| Compound | Space group | System | Method | Remark | Highest optical phonon frequency at Γ [1/cm] |
|---|---|---|---|---|---|
| B5P3BiSb | R3m, no. 160 | - | PET-OMat-S (machine-learned potential) | without LO-TO splitting | 772 |
| Fe2TlNaTe4 | C2, no. 5 | - | r²SCAN | doubtful: it relaxed to a cell whose proportions differ from the given one's by over 8%; without LO-TO splitting | 240 |
| MgPd2Cu | P4/mmm | - | PET-OMAD-S (machine-learned potential) | doubtful: it relaxed to a cell whose proportions differ from the given one's by over 8%; without LO-TO splitting | 296 |
| Heusler SnRu2Zr | - | +1% biaxial strain in the (001) plane | HSE | without LO-TO splitting | 225 |
| ordered Zr0.75Ti0.25S2 | R-3m, no. 166 | at 8 GPa | r2SCAN+D3(BJ) | without LO-TO splitting | 374 |
| Al2RhRu3Ti2 | P4/mmm, no. 123 | - | GGA-PBEsol | without LO-TO splitting | 397 |
| LiCsGeF6 | P312, no. 149 | -3% biaxial strain in the (0001) plane | HISS | without LO-TO splitting | 644 |
| Na2GeN2 | I4/mmm, no. 139 | +1.5% biaxial strain in the (100) plane, other dimensions held | CHGNet 0.3.0 (machine-learned potential) | without LO-TO splitting | 822 |
| CdCuAgGeS4 | I-4, no. 82 | - | r²SCAN | without LO-TO splitting | 366 |
| magnesium indium telluride | P-42m, no. 111 | - | r²SCAN | without LO-TO splitting | 258 |
| SnCoFeCr | F-43m, no. 216 | - | GGA-PBEsol | without LO-TO splitting | 247 |
| Ga2Al2P3Bi | P3m1 | - | PET-OMAD-S (machine-learned potential) | without LO-TO splitting | 422 |
| ZrPtSe2Te2 | P3m1 | -0.75% uniaxial strain along [11-20] | r2SCAN+D3(BJ) | without LO-TO splitting | 244 |
| Sn2TiS3Se3 | R3, no. 146 | - | r2SCAN+D3(BJ) | without LO-TO splitting | 338 |
| tungsten diarsenide | C2/m, no. 12 | +2.4% biaxial strain in the (010) plane | GGA-PBEsol | without LO-TO splitting | 268 |
| SnVAsO6 | P312 | - | r²SCAN | not the ground state; without LO-TO splitting | 704 |
| Ag2SrP4 | I4/mmm, no. 139 | - | GGA-PBEsol | without LO-TO splitting | 486 |
| Al4PtGe | P4/mmm, no. 123 | - | PET-OMat-S (machine-learned potential) | without LO-TO splitting | 299 |
| LiC2S2 | C2/m, no. 12 | - | HSE | without LO-TO splitting | 1527 |
| Re2TaTi | Pmmm, no. 47 | - | HSE | without LO-TO splitting | 349 |
| AlGaInYP4 | Pm, no. 6 | - | PET-OMAD-S (machine-learned potential) | without LO-TO splitting | 421 |
| Sc2SbTe | R-3m | - | PET-OMat-S (machine-learned potential) | without LO-TO splitting | 209 |
| ordered Sc0.5In0.5YN2 | C2/m, no. 12 | - | PET-OMat-S (machine-learned potential) | without LO-TO splitting | 561 |
| Ga6P2As3Sb | P-4m2, no. 115 | +3% biaxial strain in the (001) plane, other dimensions held | GGA-PBEsol | without LO-TO splitting | 327 |